Simulation summary

Task: estimate the PBE0-D3(BJ)//ωB97X-D3(BJ) result for the gas-phase dissociative ionization e⁻ + acnac → CH3CCHC(O)CH3 + NMe⁺ (rearranged) + 2 e⁻ (parent molecule: the neutral radical of the 4-methylamino-3-penten-2-onato ligand) (remark: not checked against measurements).
Answer: thermochemical threshold energy at 0 K 11.66 eV

Task: estimate the hybrid DFT (HSE06) result for defect complex of Fe_Ga and H near the interface of amorphous Al2O3 on amorphous InGaZnO4 (2.3 Å deep in a-InGaZnO4, measured from interface 1) (remark: one site in one model).
Answer: net spin moment (charge state +2) 4 μB and largest Hirshfeld spin of one atom, on Fe (charge state +2) 3.40 μB

Task: estimate the r²SCAN with semicore states result for a Zn atom (bonded to 4 O at 1.89 to 2.46 Å) in non-crystalline Ga-Zn oxide of metal composition Ga:Zn = 1:1 (melt-quench model no. 1, without defects) (remark: such values missed their lab check; a learned potential made the glass).
Answer: quadrupole coupling C_Q of ⁶⁷Zn 44.8 MHz

Task: estimate the r²SCAN+rVV10 result for a neutral P atom on As's site in clean GaAs(001)-c(4×4)α (1.28 nm² cell) (remark: this method missed its lab check).
Answer: segregation energy from the eighth atomic layer to the sixth atomic layer (negative if favourable) 0.01 eV